## 2H-WSe2, hydrogen–chlorine defect pair (H_i–Cl_Se), 2H polytype, at the measured lattice, charge -1, Cs symmetry, atom: the defect's H, with 2 W and 1 Cl as neighbours
DFT (r2SCAN) results
on-site force constant along the stiffest axis (all other atoms fixed): 7.09 eV/Å²
self-force constant along the middle principal axis with the rest of the lattice frozen: 6.04 eV/Å²
smallest eigenvalue of the on-site force-constant matrix with all other atoms held fixed: 2.47 eV/Å²
harmonic ZPE(H) − ZPE(D): 63 meV

## gaseous TaCl4(hfac), name: tetrachloro(hexafluoroacetylacetonato)tantalum
ωB97M-V//ωB97X-D3(BJ) results
cation relaxation energy (E_relaxed − E_neutral geometry): -0.59 eV
energy of the relaxed anion relative to the anion at the neutral geometry: -0.54 eV

## a-In–Ga–Zn–O with cation ratio In:Ga:Zn = 1:3:6, Zn atom (bonded to 4 O; 3.90 Å from the defect) at interstitial H (charge +1; as a hydroxyl; nearest metals Ga at 2.4 Å, Zn at 2.6 Å, Zn at 2.6 Å, Ga at 2.8 Å and Zn at 3.1 Å)
HSE06 on r²SCAN geometries results
remark: such values missed their lab check; a learned potential made the glass
⁶⁷Zn C_Q: 24.5 MHz

## ligand dissociation step AlH(Me-amd)(ad) → AlH(ad) + Me-amd(ad) on cobalt (0001), Me-amd: N,N'-dimethylacetamidinate
rev-vdW-DF2 results
remark: this method puts whole depositions too far uphill
reaction energy with each species adsorbed separately: 0.81 eV

## zinc-blende Si0.5Ge0.5, fluorine–boron defect pair (F_i–B_Ge), an ordered alloy, charge -1, spin 1/2, about Cs symmetry, nucleus: Si with 4 Ge at 2.39 to 2.40 Å, 5.51 Å from the atom with the most spin
DD-PBE0 on HSE06 geometries results
remark: this charge is never the stable one; probably depends on the cell's size; the isotropic part lacks core polarization
Si-29 contact hyperfine constant: -43.8 MHz
anisotropic part b of the silicon-29 hyperfine interaction (where A∥ = a + 2b): -3.12 MHz

## a-In–Ga–Zn–O with cation ratio In:Ga:Zn = 3:1:2, O atom (neighbours Ga at 1.82 Å (which has 4 O), Ga at 1.85 Å (4 O), In at 2.17 Å (5 O)), pristine, quenched model 5, 1 eV broadening, energies calibrated against the measured ZnO peak
r²SCAN with half a core hole results
remark: such values missed their lab check; a learned potential made the glass
O K-edge onset energy (σ = 0.25 Mb): 532.66 eV
O K-edge XAS intensity-weighted average energy (IWAE, 528–548 eV): 539.05 eV
O K-edge XANES peak energy (peak 1 of 2): 537.2 eV
O K-edge absorption peak energy (2nd of 2 peaks): 544.6 eV

## vitreous LaAlO3, reaction Al-O + H2O → Al-OH + H-O of one molecule with one Al-O bond, at one 1.75 Å bond picked as typical, with the attacked Al bonded to 4 O, and the leaving O to 2 Al and 2 La at angles of 85°, 121° and 126° to the bond, with the molecule beside it, before it reacts
r²SCAN+rVV10 results
remark: a learned potential made the glass; other bonds change too
d(Al–O) between the attacked and leaving atoms: 1.77 Å
distance between the attacked Al and the O of the molecule: 2.98 Å
separation of the migrating hydrogen from the molecule-derived oxygen: 1.00 Å
distance between the leaving-group oxygen and the transferring hydrogen: 1.50 Å

## C interstitial near the Al2O3/4H-SiC(0001) interface, 4.0 Å past interface 2 into amorphous Al2O3 on the 4H-SiC(000-1) C face, bonds to 1 Al and 2 O when charged +2, to 5 Al when charged -4
HISS results
remark: one site in one model; includes a wider rearrangement of the stack; not converged with the cell's size; its depth differs with its charge; the same calculation in HSE06 missed its lab check
effective Hubbard correlation energy U of the defect at charge 0: 2.38 eV
effective Hubbard correlation energy U of the defect at charge -1: -0.79 eV
effective Hubbard correlation energy U of the defect at charge -2: 0.00 eV

## bare Mo(110), band of the antisymmetric stretch of H bonded to Mo and Si (mixed with the symmetric stretch of H bonded to Mo and Si; 2 modes per cell) at the reacting site before the step Cl* + SiH3* → SiH3Cl (earlier: SiH3Cl dissociates at its bond to Cl), 1.1 nm² cell
rev-vdW-DF2 results
remark: such values missed their lab check in r2SCAN+rVV10
intensity-weighted band centre (harmonic): 1040 cm^-1

## the gas-phase dissociation CrO2(NMe2)2 → CrO2(NMe2) + NMe2
PBE0-D3(BJ)//ωB97X-D3(BJ) results
remark: not checked against measurements; the double hybrid and the other functionals disagree
0 K bond dissociation energy: 2.23 eV

## wurtzite GaN [P63mc], interstitial Be, charge +2
DFT (r2SCAN) results
average net Bader charge of 3 nitrogen atoms at a distance of 1.7 Å from the defect centre: -1.84 e
average net Bader charge of 3 gallium atoms at a distance of 2.3 Å from the defect centre: 1.58 e
average net Bader charge of 3 gallium atoms at a distance of 2.6 Å from the defect centre: 1.60 e
average net Bader charge of 3 nitrogen atoms at a distance of 3.0 Å from the defect centre: -1.61 e
average net Bader charge of 3 nitrogen atoms at a distance of 3.4 Å from the defect centre: -1.60 e
average net Bader charge of 2 gallium atoms at a distance of 3.8 Å from the defect centre: 1.62 e

## SiH2Cl2(ad) → SiHCl2(ad) + H(ad) on Co/Si-terminated CoSi(100) precovered with PF3 at 4.3 × 10¹⁴ cm⁻², in-plane cell area 1.17 nm²
optB88-vdW//rev-vdW-DF2 results
remark: the same calculation in rev-vdW-DF2 missed its lab check on clean surfaces' barriers
activation barrier relative to the adsorbed reactant: 0.17 eV
reverse activation energy relative to the separately adsorbed products: 0.32 eV
energy of the activated complex relative to the reactant in the gas phase: -0.73 eV
change in apparent activation energy relative to the clean surface, both measured from the gas phase: 0.54 eV

## interstitial C near the polar-face SiO2/4H-SiC interfaces, model 3, depth 1.9 Å into 4H-SiC measured from interface 1, the (0001) Si face of 4H-SiC facing SiO2, 1 C and 2 Si bonding partners at charge +2, 4 Si at charge -2
hybrid DFT (HSE06) results
remark: one site in one model; the defect moves or rebonds away from this site; its depth differs with its charge
net spin moment, q = -1: 1 μ_B
C–Si bond length, the shortest bond of the C atom, in charge state -1: 1.854 Å
IAO charge of the C atom, charge state -1: -1.06 e
Hirshfeld spin population of the most spin-polarized atom, C, charge state -1: 0.47 μ_B

## β-Si3N4(0001) with 6.0 NH2 and 6.0 NH per nm², band of the antisymmetric N-H stretch of weakly hydrogen-bonded NH2 bonded to Hf and Si (one mode per cell) at the reacting site before the step N-Hf(NH2)(NEtMe)2* + NH3 → N-Hf(NH2)2(NEtMe)* + HNEtMe (earlier: Hf(NEtMe)4 binds at N-H and loses NEtMe as HNEtMe, then NH3 replaces the grafted group's NEtMe with NH2, releasing HNEtMe), 1.5 nm² cell
DFT-PBEsol results
remark: not checked against measurements; rough, from few k-points
total in-plane IR intensity per cell (both components added): 42 km/mol

## layered hexagonal (held flat) AlN with Li on 8.33% of the cation sites and Hf on 16.7% of the cation sites, stress-free, one quasi-random Al36Hf8Li4N48 cell
r²SCAN+rVV10 results
Q_Bader(Al), mean: 2.52 e
Q_Bader(Hf), mean: 2.35 e
Q_Bader(Li), mean: 0.88 e
Q_Bader(N), mean: -2.35 e

## hydroxylated (0001) face of La2O3 in the hexagonal phase with an areal density of 10.0 OH per nm², band of the O-H stretch of weakly hydrogen-bonded OH bonded to Hf and two La (one mode per cell) at the reacting site before the step O-HfCl3* + H2O → O-HfCl2(OH)* + HCl (earlier: HfCl4 binds at O-H and loses Cl as HCl), in-plane cell area of 1.2 nm²
r²SCAN+rVV10 results
remark: such values missed their lab check in r2SCAN+rVV10; one of several forms of this termination; rough for a hydrogen-bonded group
anharmonic wavenumber estimated from a Morse potential: 3507 cm^-1